DFT results

Crystal	System	Theory	Remark	Result
NbSb$_2$ (20-1)/AgAlTe$_2$ (110) interface	-	r2SCAN+rVV10	-	minimum interfacial distance 2.83 Å; interface dipole -0.04 eV
a-SiO$_2$/largely crystalline HfO$_2$ with a layer of (Mg,La)O$_x$, Mg:La = 75:25	-	r2SCAN	a learned potential made the glass	shift in threshold voltage -0.414 V; Δt (thickness added to the stack) 1.834 Å; energy per cation relative to the crystalline oxide -0.135 eV
SrZrN$_2$ (10-14)/Y$_3$TaO$_7$ (110)	-	r2SCAN+rVV10 with HSE06 band edges	-	hole barrier from SrZrN$_2$ into Y$_3$TaO$_7$ 2.63 eV; electron barrier from Y$_3$TaO$_7$ into SrZrN$_2$ -1.29 eV
W (110)/LiTaO$_3$ (11−20) interface	-	r2SCAN+rVV10	-	separation between the metal and substrate slabs 1.43 Å
Sr$_{0.5}$Pb$_{0.5}$Hf$_{0.75}$Ge$_{0.25}$O$_3$–SrZr$_{0.25}$Sn$_{0.75}$O$_3$ heterointerface, coherently strained to (001)-oriented Sr$_{0.5}$Pb$_{0.5}$Hf$_{0.75}$Ge$_{0.25}$O$_3$	-	a dielectric-dependent hybrid with spin–orbit coupling	-	hole barrier from Sr$_{0.5}$Pb$_{0.5}$Hf$_{0.75}$Ge$_{0.25}$O$_3$ into SrZr$_{0.25}$Sn$_{0.75}$O$_3$ 1.259 eV; calculated band gap of Sr$_{0.5}$Pb$_{0.5}$Hf$_{0.75}$Ge$_{0.25}$O$_3$ 4.226 eV; calculated band gap of SrZr$_{0.25}$Sn$_{0.75}$O$_3$ 5.448 eV
Fm-3m HfO2(110) on P21/c Ba3As14(010)	-	r2SCAN+rVV10 with HSE06 band edges	-	hole barrier from HfO$_2$ into Ba$_3$As$_{14}$ -2.87 eV; electron barrier from Ba$_3$As$_{14}$ into HfO$_2$ 0.80 eV
NiAl(110) on ZnO(11−20) (wurtzite structure)	-	r2SCAN+rVV10	this method failed its lab check	work of separation W$_{sep}$ 1.69 J m-2; min(W$_{sep}$, 2γ_metal) 1.69 J m-2; contact angle 99 deg
Nb$_3$B$_4$ (001)/AlGaAs$_2$ (112) [zincblende (110)] interface	-	r2SCAN+rVV10	-	minimum interfacial distance 2.59 Å; interface dipole -0.49 eV
ZnSnP$_2$ (100)/Pb$_2$ZrTiO$_6$ (110) [perovskite (100)] interface	-	r2SCAN+rVV10	-	work of separation W$_{sep}$ 0.43 J m-2; minimum interfacial distance 2.64 Å; interface dipole -0.59 eV
Cmcm ScSi(111) on Fm-3m Co(111)	-	r2SCAN+rVV10	-	work of separation W$_{sep}$ 3.43 J m-2; minimum interfacial distance 2.24 Å; V$_{CPD}$ -1.07 eV
Ag(111) on OsB2(210) (ruthenium diboride structure)	-	r2SCAN+rVV10	-	work of separation W$_{sep}$ 2.29 J m-2; min(W$_{sep}$, 2γ_metal) 2.29 J m-2; contact angle 32 deg; separation between the metal and substrate slabs 1.54 Å
Tb on AlGaAs2(110)	-	r2SCAN	-	interfacial energy -3.03 J m-2
Pm-3m PdCu3(100) on I4/mcm Ba3SiO5(001)	-	r2SCAN+rVV10	this method failed a lab check: work of separation	work of separation W$_{sep}$ 1.08 J m-2
In (101)/Al-terminated Ta$_2$AlC (0001) interface	-	r2SCAN+rVV10	-	work of separation W$_{sep}$ 1.77 J m-2; min(W$_{sep}$, 2γ_metal) 1.03 J m-2; contact angle 0 deg; separation between the metal and substrate slabs 2.54 Å
SnS on Bi2Te2S	-	r2SCAN+rVV10	-	binding energy per unit area 17.87 meV/Å²; separation between the two sheets 3.408 Å; interface dipole -0.061 eV
ZrN deposited on GaN (10-10)	-	r2SCAN with HSE06 band edges	this method failed its lab check	barrier height Φ$_{Bn}$ 0.32 eV; barrier height Φ$_{Bp}$ 2.84 eV
RuZn3 on GaN(0001)	-	r2SCAN with HSE06 band edges	this method failed its lab check	barrier height Φ$_{Bn}$ 1.40 eV; barrier height Φ$_{Bp}$ 1.75 eV
SrF$_2$ (110)/MgSiAs$_2$ (101)	-	r2SCAN+rVV10 with HSE06 band edges	-	hole barrier from SrF$_2$ into MgSiAs$_2$ -5.01 eV; electron barrier from MgSiAs$_2$ into SrF$_2$ 2.30 eV
P-3m1 NiTe2(0001) on P63/mmc MoSe2(0001)	-	r2SCAN+rVV10	-	minimum interfacial distance 3.57 Å; interface dipole 0.02 eV
SiO$_2$ (001) (I-42d)/Cu (100) interface	-	r2SCAN+rVV10	an idealized interface; this method failed its lab check	inverse areal capacitance of the interface with ions free to relax -3.8 m²/F; relaxed-ion equivalent oxide thickness change ΔEOT -1.3 Å
TaGe2 on diamond(001)	-	r2SCAN with HSE06 band edges	this method failed its lab check	barrier height Φ$_{Bn}$ 4.08 eV; barrier height Φ$_{Bp}$ 1.21 eV
a-Be$_{0.7}$Ga$_{0.3}$O$_{1.15}$/GaN interface	-	r2SCAN with hybrid band edges	a learned potential made the glass	valence band offset (VBO, barrier for holes) 1.61 eV
Fm-3m Ir2P(110) on P213 RuSi(110)	-	r2SCAN+rVV10 with HSE06 band edges	this method failed a lab check: a barrier's change between two metals on one substrate	barrier height Φ$_{Bn}$ 0.45 eV; barrier height Φ$_{Bp}$ 0.25 eV
substitutional B on the Ge site at the NiGe(010)/Ge(001) interface	at a coverage of 0.78 × 10¹⁴ atoms cm⁻²	r2SCAN	the Fermi level reaches a band edge; an idealized interface; this method failed its lab check	change in n-type Schottky barrier height (doped − undoped) 0.01 eV
a-SiO$_2$/largely crystalline HfO$_2$ with a layer of (Li,Sc)O$_x$, Li:Sc = 75:25	-	r2SCAN with HSE06's opening	a learned potential made the glass	calculated slab band gap 5.054 eV
WSeTe/WTeS bilayer	-	r2SCAN+rVV10	-	binding energy per unit area 18.21 meV/Å²; separation between the two sheets 3.619 Å; interface dipole -0.148 eV
InAlP (37.5% In)–InAlP (50% In) heterointerface, coherently strained to (001)-oriented In$_{0.375}$Al$_{0.625}$P	-	HSE06 with spin–orbit coupling	-	electron barrier from In$_{0.375}$Al$_{0.625}$P into In$_{0.5}$Al$_{0.5}$P 0.097 eV; hole barrier from In$_{0.375}$Al$_{0.625}$P into In$_{0.5}$Al$_{0.5}$P -0.077 eV; calculated band gap of In$_{0.375}$Al$_{0.625}$P 2.189 eV; calculated band gap of In$_{0.5}$Al$_{0.5}$P 2.210 eV
CuAu(101) on YPO4(100) (zircon structure)	-	r2SCAN+rVV10 with HSE06 band edges	-	barrier height Φ$_{Bn}$ 3.70 eV
rhombohedral Ga$_2$O$_3$ (01-12)/SrCu$_2$O$_2$ (100)	-	r2SCAN+rVV10 with HSE06 band edges	-	hole barrier from Ga$_2$O$_3$ into SrCu$_2$O$_2$ -2.01 eV; electron barrier from SrCu$_2$O$_2$ into Ga$_2$O$_3$ -0.47 eV
amorphous Ta0.9Al0.1O1.75N0.44 on Si	-	dielectric-dependent PBE0	a learned potential made the glass; this method failed its lab check	calculated energy gap of the insulator 4.348 eV
Fd-3m Bi2Ir2O7(111) on Im-3m Ra(111)	-	r2SCAN+rVV10	-	work of separation W$_{sep}$ 2.71 J m-2; minimum interfacial distance 2.47 Å; V$_{CPD}$ 3.49 eV
a-Ga$_{0.9}$Al$_{0.1}$O$_{1.5}$/GaN interface	-	dielectric-dependent PBE0	a learned potential made the glass	calculated energy gap of the insulator 4.931 eV